Au2P2Se3S (P1) by HSE06+D3(BJ) → mixing enthalpy with respect to Cm AuPS2 and Cm AuPSe2 11.37 meV/atom